DFT results

HSE06 predicts that Y replacing Zr in hafnium zirconium oxide HfZrO4 (space group Pc) (polar orthorhombic phase, Hf and Zr in alternate (001) planes, charge +1, spin 1, about C1 symmetry, nucleus: O with 2 Hf at 2.08 to 2.13 Å, 1 Zr at 2.20 Å and 1 Y at 3.04 Å, 4.61 Å from the atom with the most spin) (remark: a lower, rearranged state exists) has a ¹⁷O A-tensor eigenvalue of smallest magnitude of 0.15 MHz, a ¹⁷O HFC principal value Aii (second largest in magnitude) of 0.26 MHz, a principal component of A(¹⁷O) with the largest absolute value of -12.0 MHz and a core contribution to the ¹⁷O Fermi contact term of 3.38 MHz.

HSE06 predicts that Ir in an interstitial position in baddeleyite-type HfO2 (charge +2, spin 1/2, about Ci symmetry, nucleus: O with 4 Hf at 2.19 to 2.28 Å, 2.64 Å from the atom with the most spin, mean of 2 alike) has a ¹⁷O A-tensor eigenvalue of smallest magnitude of -37.1 MHz, a ¹⁷O HFC principal value Aii (second largest in magnitude) of -37.2 MHz, a principal component of A(¹⁷O) with the largest absolute value of -77.2 MHz and a core contribution to the ¹⁷O Fermi contact term of 10.7 MHz.

HSE06 predicts that Co replacing Zr in monoclinic ZrO2 (space group P21/c) (charge -1, spin 2, about C1 symmetry, nucleus: O with 1 Co at 1.95 Å and 2 Zr at 2.08 to 2.14 Å, 1.95 Å from the atom with the most spin) has a ¹⁷O A-tensor eigenvalue of smallest magnitude of -10.1 MHz, a ¹⁷O HFC principal value Aii (second largest in magnitude) of -17.5 MHz, a principal component of A(¹⁷O) with the largest absolute value of -24.5 MHz and a core contribution to the ¹⁷O Fermi contact term of 5.41 MHz.

HSE06 gives Ga replacing Mg paired with N replacing O in rock salt MgO (charge -1, spin 1/2, about C4v symmetry, nucleus: O with 5 Mg at 1.97 to 2.08 Å, 2.49 Å from the atom with the most spin) (remark: this charge is never the stable one) a ¹⁷O A-tensor eigenvalue of smallest magnitude of -141 MHz, a ¹⁷O HFC principal value Aii (second largest in magnitude) of -141 MHz, a principal component of A(¹⁷O) with the largest absolute value of -184 MHz and a core contribution to the ¹⁷O Fermi contact term of 8.97 MHz.

HSE06 gives F replacing O paired with P replacing Si in ZrSiO4 (space group I41/amd) (charge +1, spin 1/2, about Cs symmetry, nucleus: O with 1 Si at 1.64 Å and 2 Zr at 2.15 to 2.29 Å, 2.79 Å from the atom with the most spin, mean of 2 alike) (remark: this charge is never the stable one) a ¹⁷O A-tensor eigenvalue of smallest magnitude of -13.6 MHz, a ¹⁷O HFC principal value Aii (second largest in magnitude) of -13.8 MHz, a principal component of A(¹⁷O) with the largest absolute value of -37.7 MHz and a core contribution to the ¹⁷O Fermi contact term of 6.18 MHz.

HSE06 gives Hf replacing Y paired with H in an interstitial position in cubic Y2O3 (charge +1, spin 1/2, on the Y site with 6 O at a mean 2.28 Å, about C1 symmetry, nucleus: O with 4 Y at 2.24 to 2.33 Å and 1 H at 2.52 Å, 2.52 Å from the atom with the most spin) (remark: this charge is never the stable one) a ¹⁷O A-tensor eigenvalue of smallest magnitude of -4.37 MHz, a ¹⁷O HFC principal value Aii (second largest in magnitude) of -4.46 MHz, a principal component of A(¹⁷O) with the largest absolute value of -30.7 MHz and a core contribution to the ¹⁷O Fermi contact term of 7.29 MHz.

HSE06 gives Ag on Al's site in alpha-Al2O3 (space group R-3c) (charge -1, spin 1/2, about C1 symmetry, nucleus: O with 3 Al at 1.79 to 1.92 Å and 1 Ag at 2.31 Å, 2.31 Å from the atom with the most spin) a ¹⁷O A-tensor eigenvalue of smallest magnitude of -0.09 MHz, a ¹⁷O HFC principal value Aii (second largest in magnitude) of -0.15 MHz, a principal component of A(¹⁷O) with the largest absolute value of -11.0 MHz and a core contribution to the ¹⁷O Fermi contact term of 2.55 MHz.

HSE06 predicts that Sn replacing Ga paired with Zn replacing Ga in β-Ga2O3 (space group C2/m) (charge +1, spin 1/2, on the Ga site with 4 O at a mean 1.84 Å and the Ga site with 6 O at a mean 2.00 Å, about Cs symmetry, nucleus: O with 1 Zn at 2.02 Å and 2 Ga at 2.05 Å, with the most spin) has a ¹⁷O A-tensor eigenvalue of smallest magnitude of 77.3 MHz, a ¹⁷O HFC principal value Aii (second largest in magnitude) of 77.9 MHz, a principal component of A(¹⁷O) with the largest absolute value of -309 MHz and a core contribution to the ¹⁷O Fermi contact term of 110 MHz.